tetragonal MnFe₈Co₃Ni₄ (space group P4mm, No. 99) / PET-OMat-S (machine-learned potential) / K0 133 GPa
tetragonal Zr₄TaC₅ (space group I4/m, No. 87) / HSE06 / theoretical energy gap 0.0 eV
NbZrW2C4 (space group P2/m) / r²SCAN+SOC / formation energy per atom -0.4 eV atom⁻¹
monoclinic Ag₃Au₃In₂ (space group C2, No. 5), biaxial ε∥ = +1%, (001) plane / r2SCAN / mean atomic volume 18 Å^3/atom
Zn8Sn (space group I4/mmm) / LDA / formation energy per atom 0.1 eV atom⁻¹
tetragonal NpAu₂Ge₂ (space group I4/mmm, No. 139) / HLE17 (remark: not the ground state; doubtful: the cells may be in different spin or electronic states, so their differences needn't come from the stated change) / density of states N(E) averaged over approximately EF ± 0.2 eV 0.934 states/eV per atom / spin polarisation of the electronic states near the Fermi level 69.30 % / maximum spin magnetic moment on a single atom 4.460 Bohr magnetons
monoclinic Li₂ScMnSe₄ (space group P2/m, No. 10) / HSE06 / magnetic moment 0.5 μB/atom
trigonal LaPtSbO₆ (space group P312, No. 149) / HSE06+BSE (remark: doubtful) / binding energy E_bind of the lowest momentum-direct exciton 1.762 eV
wolframite-type scandium tantalate (space group P2/c, No. 13), uniaxial strain ∥ [010]: +2.4% / GW (G0W0 from HSE06) / theoretical energy gap 6.4 eV
C4H12F4O2Se2Sn2 (space group P-1) / rVV10 / orientationally averaged effective hole mass (harmonic average) 2.595 m_0
δ′-dititanium nitride (space group I4₁/amd, No. 141) / HSE06 / theoretical energy gap 0.0 eV
orthorhombic tantalum diselenide (TaSe₂) (space group Fmm2, No. 42) / r2SCAN / density of states N(E) averaged over approximately EF ± 0.2 eV 0.769 states/eV per atom / average electron speed at the Fermi level 2.727 10⁵ m/s
tetragonal LaCoAs (space group I4₁md, No. 109) / LDA (remark: doubtful: it includes the strain energy of another functional's geometry) / formation energy per atom -0.9 eV atom⁻¹
monoclinic RhAg₂Cu₂Al₅ (space group Cm, No. 8) / r2SCAN / avg. NN distance at the Rh site (11 neighbors) 2.655 Å
C2H12Ga2N2 (space group P21/c), at 4 GPa / HSE06+D3(BJ) / theoretical energy gap 5.7 eV
tetragonal K₂HgGeSe₄ (space group I4̄2m, No. 121) / r2SCAN / K0 24 GPa